DFT results

At the DFT-PBEsol level, W2Co3Cu in R-3m (remark: without LO-TO splitting) shows a highest zone-center phonon of 432 cm-1.
According to DFT-r2SCAN, GaAl2B2P5 in R3m has a volume of 17 Å³/atom.